DFT results

When tetragonal Rb2CaMgSb2 [P-4m2, No. 115] is calculated with PET-OMat-S (machine-learned potential), the GH is 11.45 GPa, the VRH-averaged elastic modulus E is 28.61 GPa, the stiffness matrix element C11 is 39.40 GPa, the stiffness matrix element C12 is 8.59 GPa, the stiffness matrix element C13 is 11.97 GPa and the stiffness matrix element C33 is 28.52 GPa. We ran MACE-MPA-0 (machine-learned potential) on tetragonal ordered Ba0.5Ca0.5InAlTe4 [P422, No. 89] and found that its GH is 12.74 GPa, its VRH-averaged elastic modulus E is 31.52 GPa, its ω_max(Γ) of the simulation cell is 286.2 cm-1, its mixing enthalpy with respect to P4/nbm BaInAlTe4 and P4/nbm CaInAlTe4 is 4.503 meV/atom, its VRH Poisson's ratio is 0.237 and its longitudinal sound velocity vl (polycrystalline) is 2.783 km/s. When monoclinic ordered HfSi0.75Ge0.25 [Pm, No. 6] is calculated with PET-OMat-S (machine-learned potential), the GH is 83.04 GPa, the VRH-averaged elastic modulus E is 208.9 GPa, the ω_max(Γ) of the simulation cell is 385.0 cm-1, the mixing enthalpy with respect to Pnma HfSi and Pnma HfGe is 7.636 meV/atom, the VRH Poisson's ratio is 0.258 and the longitudinal sound velocity vl (polycrystalline) is 4.962 km/s. We ran PET-MAD-S 1.6 (machine-learned potential) on tetragonal IrPt2Zn [P4/mmm, No. 123] and found that its GH is 83.83 GPa, its VRH-averaged elastic modulus E is 224.1 GPa, its stiffness matrix element C11 is 293.6 GPa, its stiffness matrix element C12 is 217.2 GPa, its stiffness matrix element C13 is 179.0 GPa and its stiffness matrix element C33 is 318.8 GPa. We ran PET-OMAD-S+D3(BJ) (machine-learned potential) on Cd5S3Te2 [I-4m2] and found that its GH is 14.28 GPa, its VRH-averaged elastic modulus E is 39.48 GPa, its stiffness matrix element C11 is 82.61 GPa, its stiffness matrix element C12 is 37.10 GPa, its stiffness matrix element C13 is 50.23 GPa and its stiffness matrix element C33 is 62.06 GPa. We ran PET-OMAD-S (machine-learned potential) on orthorhombic Al3PAsSb [C2221, No. 20] and found that its GH is 35.31 GPa, its VRH-averaged elastic modulus E is 89.75 GPa, its VRH Poisson's ratio is 0.271, its HV (empirical estimate) is 5.332 GPa, its longitudinal sound velocity vl (polycrystalline) is 5.599 km/s and its polycrystalline transverse sound velocity is 3.139 km/s. We ran hybrid DFT (HSE06) on monoclinic GeSi4C [Cm, No. 8] and found that its GH is 84.93 GPa, its VRH-averaged elastic modulus E is 205.4 GPa, its VRH Poisson's ratio is 0.209, its HV (empirical estimate) is 12.82 GPa, its longitudinal sound velocity vl (polycrystalline) is 8.415 km/s and its polycrystalline transverse sound velocity is 5.101 km/s. We ran PET-MAD-S 1.6+D3(BJ) (machine-learned potential) on Fr2CuAgTiSe4 [C222] and found that its GH is 16.18 GPa, its VRH-averaged elastic modulus E is 40.92 GPa, its VRH Poisson's ratio is 0.265, its longitudinal sound velocity vl (polycrystalline) is 2.881 km/s, its polycrystalline transverse sound velocity is 1.630 km/s and its elastic-constant Debye temperature TD is 174.2 K. When SrCa3Ge4 [Cm] is calculated with MACE-MPA-0 (machine-learned potential), the GH is 30.38 GPa, the VRH-averaged elastic modulus E is 73.92 GPa, the ω_max(Γ) of the simulation cell is 202.5 cm-1, the mixing enthalpy with respect to Cmcm SrGe and Cmcm CaGe is 11.02 meV/atom, the VRH Poisson's ratio is 0.217 and the longitudinal sound velocity vl (polycrystalline) is 4.599 km/s. When monoclinic ordered Cd0.25Hg0.5Zn0.25S [Cm, No. 8] is calculated with MACE-MPA-0 (machine-learned potential), the GH is 17.64 GPa, the VRH-averaged elastic modulus E is 47.59 GPa, the ω_max(Γ) of the simulation cell is 286.7 cm-1, the VRH Poisson's ratio is 0.349, the longitudinal sound velocity vl (polycrystalline) is 3.597 km/s and the polycrystalline transverse sound velocity is 1.733 km/s. We ran DFT (PBEsol) on monoclinic copper(I) aluminate [C2/m, No. 12] and found that its GH is 82.44 GPa, its VRH-averaged elastic modulus E is 214.9 GPa, its stiffness matrix element C11 is 301.7 GPa, its stiffness matrix element C12 is 77.13 GPa, its stiffness matrix element C13 is 94.57 GPa and its stiffness matrix element C33 is 581.0 GPa. We ran PET-OMAD-S (machine-learned potential) on trigonal Mg2SnS3 [P-3m1, No. 164] and found that its GH is 41.27 GPa, its VRH-averaged elastic modulus E is 103.4 GPa, its stiffness matrix element C11 is 116.5 GPa, its stiffness matrix element C12 is 41.14 GPa, its stiffness matrix element C13 is 46.35 GPa and its stiffness matrix element C33 is 126.2 GPa. When trigonal ordered LuAl0.5Ga0.5WO6 [P-3, No. 147] is calculated with DFT (PBEsol), the GH is 69.34 GPa, the VRH-averaged elastic modulus E is 167.4 GPa, the stiffness matrix element C11 is 235.1 GPa, the stiffness matrix element C12 is 74.36 GPa and the stiffness matrix element C13 is 33.61 GPa. When orthorhombic Mn2PtB2 [Cmmm, No. 65] is calculated with MACE-MPA-0 (machine-learned potential) (remark: doubtful: it relaxed to a cell whose proportions differ from the given one's by over 8%), the GH is 125.9 GPa, the VRH-averaged elastic modulus E is 310.0 GPa, the VRH Poisson's ratio is 0.231, the longitudinal sound velocity vl (polycrystalline) is 5.683 km/s, the polycrystalline transverse sound velocity is 3.361 km/s and the elastic-constant Debye temperature TD is 519.2 K. When cubic Co4Ti3Ni [Im-3m, No. 229] is calculated with PET-OMat-S (machine-learned potential), the GH is 50.17 GPa, the VRH-averaged elastic modulus E is 136.8 GPa, the stiffness matrix element C11 is 193.7 GPa, the stiffness matrix element C12 is 154.4 GPa, the stiffness matrix element C44 is 92.13 GPa and the VRH Poisson's ratio is 0.364. We ran DFT (PBEsol) on rhombohedral ordered Hg0.2Cd0.8S0.2Te0.8 [R3m, No. 160] and found that its GH is 14.13 GPa, its VRH-averaged elastic modulus E is 38.26 GPa, its stiffness matrix element C11 is 66.04 GPa, its stiffness matrix element C12 is 33.77 GPa, its stiffness matrix element C13 is 30.14 GPa and its stiffness matrix element C33 is 71.88 GPa. When rhombohedral ordered KTa0.5Nb0.5O3 [R3m, No. 160] is calculated with PET-OMAD-S (machine-learned potential), the GH is 54.27 GPa, the VRH-averaged elastic modulus E is 144.2 GPa, the stiffness matrix element C11 is 247.8 GPa, the stiffness matrix element C12 is 103.5 GPa, the stiffness matrix element C13 is 78.09 GPa and the stiffness matrix element C33 is 247.5 GPa. We ran DFT (r2SCAN) on CaBe2P2 [P-3m1] and found that its GH is 65.46 GPa, its VRH-averaged elastic modulus E is 156.5 GPa, its stiffness matrix element C11 is 185.2 GPa, its stiffness matrix element C12 is 32.64 GPa and its stiffness matrix element C13 is 37.86 GPa. When orthorhombic Ti2W2C3 [Imm2, No. 44] is calculated with PET-OMat-S (machine-learned potential), the GH is 154.7 GPa, the VRH-averaged elastic modulus E is 389.6 GPa, the VRH Poisson's ratio is 0.259, the longitudinal sound velocity vl (polycrystalline) is 6.772 km/s, the polycrystalline transverse sound velocity is 3.862 km/s and the elastic-constant Debye temperature TD is 567.4 K. We ran PET-OMat-S (machine-learned potential) on TaRuAs [F-43m] and found that its GH is 46.61 GPa, its VRH-averaged elastic modulus E is 128.7 GPa, its stiffness matrix element C11 is 223.6 GPa, its stiffness matrix element C12 is 156.8 GPa, its stiffness matrix element C44 is 58.24 GPa and its VRH Poisson's ratio is 0.380. When monoclinic ordered Ba2Al0.5Ga0.5Te4 [Pm, No. 6] is calculated with PET-OMat-S (machine-learned potential), the GH is 12.72 GPa, the VRH-averaged elastic modulus E is 32.42 GPa, the ω_max(Γ) of the simulation cell is 319.6 cm-1, the mixing enthalpy with respect to P21/m Ba2AlTe4 and P21/m Ba2GaTe4 is 0.144 meV/atom, the VRH Poisson's ratio is 0.274 and the longitudinal sound velocity vl (polycrystalline) is 2.804 km/s. We ran DFT (PBEsol) on tetragonal ordered Hg0.5Zn0.5SnSb2 [I-4, No. 82] and found that its GH is 19.82 GPa, its VRH-averaged elastic modulus E is 51.93 GPa, its stiffness matrix element C11 is 63.46 GPa, its stiffness matrix element C12 is 36.53 GPa, its stiffness matrix element C13 is 36.42 GPa and its stiffness matrix element C33 is 63.85 GPa. When monoclinic Ta2CrMn2Re [C2/m, No. 12] is calculated with PET-OMat-S (machine-learned potential), the GH is 65.63 GPa, the VRH-averaged elastic modulus E is 179.3 GPa, the VRH Poisson's ratio is 0.366, the longitudinal sound velocity vl (polycrystalline) is 4.745 km/s, the polycrystalline transverse sound velocity is 2.181 km/s and the elastic-constant Debye temperature TD is 301.8 K. We ran DFT (PBEsol) on Mg3Hg3S4Se2 [P3m1] and found that its GH is 15.01 GPa, its VRH-averaged elastic modulus E is 41.23 GPa, its stiffness matrix element C11 is 76.37 GPa, its stiffness matrix element C12 is 47.59 GPa, its stiffness matrix element C13 is 40.71 GPa and its stiffness matrix element C33 is 79.29 GPa. We ran PET-MAD-S 1.6 (machine-learned potential) on tetragonal WRu2Si [P4/mmm, No. 123] and found that its GH is 120.4 GPa, its VRH-averaged elastic modulus E is 312.1 GPa, its stiffness matrix element C11 is 431.7 GPa, its stiffness matrix element C12 is 134.9 GPa, its stiffness matrix element C13 is 186.4 GPa and its stiffness matrix element C33 is 416.5 GPa. When monoclinic K2SnHfTe3Se [Pm, No. 6] is calculated with DFT (PBEsol), the GH is 19.28 GPa, the VRH-averaged elastic modulus E is 47.93 GPa, the ω_max(Γ) of the simulation cell is 158.0 cm-1, the mixing enthalpy with respect to P2/m K2SnHfSe4 and P2/m K2SnHfTe4 is 8.464 meV/atom, the VRH Poisson's ratio is 0.243 and the longitudinal sound velocity vl (polycrystalline) is 3.227 km/s. We ran rVV10 on Sb4Se4TeS [P2/m] and found that its GH is 21.86 GPa, its VRH-averaged elastic modulus E is 55.09 GPa, its ω_max(Γ) of the simulation cell is 189.8 cm-1, its mixing enthalpy with respect to R-3m Sb2Se2Te and R-3m Sb2Se2S is 19.41 meV/atom and its VRH Poisson's ratio is 0.260. When tetragonal SrCaSi [P42/mmc, No. 131] is calculated with DFT (PBEsol), the GH is 18.86 GPa, the VRH-averaged elastic modulus E is 47.80 GPa, the stiffness matrix element C11 is 60.53 GPa, the stiffness matrix element C12 is 28.90 GPa, the stiffness matrix element C13 is 14.01 GPa and the stiffness matrix element C33 is 72.97 GPa. We ran MACE-MPA-0 (machine-learned potential) on RbK2TeH [P4/mmm] and found that its GH is 12.82 GPa, its VRH-averaged elastic modulus E is 31.06 GPa, its stiffness matrix element C11 is 40.57 GPa, its stiffness matrix element C12 is 9.62 GPa, its stiffness matrix element C13 is 5.20 GPa and its stiffness matrix element C33 is 40.51 GPa. When tetragonal ordered TaTiGe0.5Si0.5 [P4mm, No. 99] is calculated with PET-OMat-S (machine-learned potential), the GH is 79.73 GPa, the VRH-averaged elastic modulus E is 205.8 GPa, the stiffness matrix element C11 is 228.8 GPa, the stiffness matrix element C12 is 157.4 GPa, the stiffness matrix element C13 is 93.63 GPa and the stiffness matrix element C33 is 329.1 GPa. When YPt2Al3 [P6/mmm] is calculated with MACE-MPA-0 (machine-learned potential), the GH is 72.54 GPa, the VRH-averaged elastic modulus E is 185.5 GPa, the stiffness matrix element C11 is 225.1 GPa, the stiffness matrix element C12 is 84.37 GPa, the stiffness matrix element C13 is 90.78 GPa and the stiffness matrix element C33 is 282.2 GPa. We ran rev-vdW-DF2 on tetragonal Cs3Ag2Br [P4/mmm, No. 123] and found that its GH is 7.70 GPa, its VRH-averaged elastic modulus E is 18.73 GPa, its stiffness matrix element C11 is 20.19 GPa, its stiffness matrix element C12 is 6.04 GPa and its stiffness matrix element C13 is 6.30 GPa.